Computed values

Crystal & Space group & Functional & Result & experiment \\
\hline
Ge2 K2 O7 Pb2 & P-3, no. 147 & r²SCAN & Eg (r2SCAN, no SOC) 3.51 eV & - \\
Cu1 Ir1 Sc1 Si2 & I-4m2, no. 119 & r²SCAN & shear elastic modulus 54.9 GPa; modulus of elasticity 148 GPa; Poisson's ratio (μ) 0.35; density 7.84 g/cc; inverse volume compressibility 156 GPa; universal anisotropy 0.37 & - \\
Ce1 Pt3 Si1 & P4mm, no. 99 & r²SCAN & ρλ figure of merit along the worst transport axis 19.3 ×10⁻¹⁶ Ω m² & - \\
Sr2Pd3Ga4Si & P-4m2 & r²SCAN & reflectance (λ = 450 nm) 55 %; reflectance (λ = 550 nm) 67 %; reflectance (λ = 633 nm) 63 %; reflectance (λ = 650 nm) 64 % & - \\
CaO2 & C2/c & r²SCAN & shear elastic modulus 55.5 GPa; modulus of elasticity 141 GPa; Poisson's ratio (μ) 0.27; density 3.24 g/cc; inverse volume compressibility 103 GPa; universal anisotropy 0.23 & CaO2 (I4/mmm): density = 3.23 g/cm³ \\
CsMnTiBr6 & C2 & r2SCAN+U+rVV10 & conduction-band effective mass 12.00 m_e & - \\
Cu1 Ge8 Y4 & Pmm2, no. 25 & r²SCAN & imaginary dielectric function ε2 (interband only) at 0.5 eV 54; imaginary dielectric function ε2 (interband only) at 0.75 eV 34; imaginary dielectric function ε2 (interband only) at 1 eV 28; imaginary dielectric function ε2 (interband only) at 1.25 eV 28; imaginary dielectric function ε2 (interband only) at 1.5 eV 24; imaginary dielectric function ε2 (interband only) at 2 eV 18 & - \\
Mg1 Mn1 Te3 Tl1 & P21/m, no. 11 & r2SCAN+rVV10 & net spin moment 0.00 μ_B/atom & - \\